Simulation summary

Calculations on an isolated Co adatom at the B-type step (triangular microfacet) on Pd(111) with transition-state theory on RPBE with PBEsol's prefactor (remark: the same calculation in r2SCAN+rVV10 missed its lab check on barriers; the adatom is metastable, as it's lower once it enters or rearranges the surface; the slab's magnetism may be an artefact) yield a Γ_hop per path on the terrace at 25 °C of 1.9e+10 s⁻¹ and a Γ_hop per path on the terrace at 100 °C of 5.2e+10 s⁻¹.

With r2SCAN, we obtain for Na on Ga's site in beta-Ga2O3 (C2/m) (on the Ga site with 6 O neighbours at a mean 2.00 Å, net spin 1 μB at charge -1 and 0 μB at charge -2) (remark: such values missed their lab check) a 0 K emission peak width (FWHM) for capture of a CBM electron by the -1 charge state of 0.43 eV.

Calculations on the band of the antisymmetric deformation of GeH3 bonded to Si (4 modes per cell) at the reacting site after the step Ge2H6(g) → GeH3* + GeH3* (at two neighbouring top atoms (bare Si and bare Si)) on Si(111) covered with hydrogen except at the reacting site (1.2 nm² cell) with r2SCAN+rVV10 (remark: the product may have lower forms) yield an intensity-weighted average harmonic wavenumber of 876 1/cm and a harmonic wavenumber after deuteration (H → D) of 623 1/cm.

Calculations on an O atom (bonded to S) of intact adsorbed MeSO3H on bare TiN(100) (coverage 0.86 per nm²) with r2SCAN ΔSCF on r2SCAN+rVV10 geometries (remark: not checked against measurements; at best metastable, as a reacted form is lower) yield an initial-state part of the O 1s shift (relative to O bonded to S in gaseous MeSO3H, 1.43 Å from its heavy neighbour, after adding the adsorbate-free surface's work function) of 0.84 eV.